First-principles data

Formula, Symmetry, Case, Method, Remark, Result
CH2C(CH)O* + O* → CH2C(C)O* + OH* on Rh(111), -, -, RPBE//rev-vdW-DF2, -, activation energy relative to the separately adsorbed reactants 1.36 eV
aluminum nitride (AlN), "P6_3mc, hexagonal", "cleavage fracture along a (10-10) sheet of He_i defects, wurtzite phase, He areal density 1.62 nm⁻², i.e. 1 per 4 in-plane primitive cells, no net charge, cleavage between atomic layers separated by 1.79 Å, mixed Al/N termination on each side", r2SCAN+rVV10 on r2SCAN geometries, not checked against measurements, "rigid ΔW_sep per He atom (doped minus pure crystal) -0.76 eV; maximum traction under rigid separation (estimated at the r2SCAN peak-traction opening) 43.9 GPa; peak traction change Δσ_max/σ_max,0 relative to the pure crystal (estimated at the r²SCAN peak opening) -3.3 %"
"thermal AB-cycle ALD of WSi2 (A = WCl6, B = SiH3N(CH3)2) on Si-terminated tetragonal WSi2(112)", -, "doses: 10 Pa for 2 s then 100 Pa for 10 s, with 5 s purges", a mean-field microkinetic model on rev-vdW-DF2 (worse than guessing on published processes), "this model missed its lab check; some by-products' volatility is assumed; whether it grows is reversed if a metal atom can join or leave the film with one halogen; saturation is unsure, as dense layers rebuild the surface; no growth of WSi2; that may be false, as this functional puts deposition too far uphill", net Si GPC at 200 °C 0.00 atoms/nm²; net W GPC at 200 °C 0.00 atoms/nm²
"Si(100)-(2×1), with one H on each dimer atom", -, "reaction Si-H* + Hf(NEtMe)4 → Si-NEtMe* + HfH(NEtMe)3 (Hf(NEtMe)4 = tetrakis(ethylmethylamido)hafnium), 1.18 nm² cell", optB88-vdW//r2SCAN+rVV10, r2SCAN+rVV10 missed its lab check on barriers; a higher saddle may lie on the way; an unconfirmed saddle; crowded by its periodic images, activation barrier from the adsorbed state 0.99 eV; transition-state energy referenced to the reactants at infinite separation -0.08 eV
bare W(110) slab, -, "reaction HfI4 → HfI3* + I* at a full inhibitor layer of acetylacetone (enol) (bound by Hacac → C5H7O2* + ½ H2; 2.7 per nm²), cell footprint 1.48 nm²", optB88-vdW//r2SCAN+rVV10, "not checked against measurements; from a constrained structure, not a true saddle", "transition-state energy referenced to the reactants at infinite separation 1.02 eV; activation barrier from the adsorbed state 1.70 eV; ΔE‡ shift of the TS level by the inhibitor (inhibited − uninhibited, best site on each) 5.49 eV"
atomic chlorine on bare m-WO3(001), -, areal density of adsorbates: 0.92 nm⁻², ωB97M-V//r2SCAN+rVV10, not checked against measurements, "E_slab+ads − E_slab − E_ads,free -0.35 eV; adsorption energy using one-half the total energy of free Cl2 as the zero 0.90 eV"
gas-phase protolysis Mo(CH2CHCH2)Cp(CO)2 + HCl → MoCpCl(CO)2 + CH3CHCH2, -, -, transition-state theory with Eckart tunneling on r2SCAN-D4//ωB97X-D3(BJ), the same calculation in ωB97M-V missed its lab check on rates, log₁₀ of the rate coefficient in cm³ molecule⁻¹ s⁻¹ at 100 °C in the high-pressure limit -26.4; log₁₀ of the rate coefficient in cm³ molecule⁻¹ s⁻¹ at 200 °C in the high-pressure limit -23.6; log₁₀ of the rate coefficient in cm³ molecule⁻¹ s⁻¹ at 300 °C in the high-pressure limit -21.8; log₁₀ of the rate coefficient in cm³ molecule⁻¹ s⁻¹ at 400 °C in the high-pressure limit -20.4
"3.0×10²¹ cm⁻³ P-doped SiC (polytype 4H, P63mc, Si-site dopant fraction 6.25%)", -, "periodic array of neutral dopants, site beside 4 C (quasi-cubic), at the undoped r2SCAN lattice, site symmetry 3m", DFT (r2SCAN), "not checked against measurements; another form is close in energy, and other methods may prefer it", SOC correction to EF − EC in a rigid-band model of the pristine host at equal electron density 0.000 eV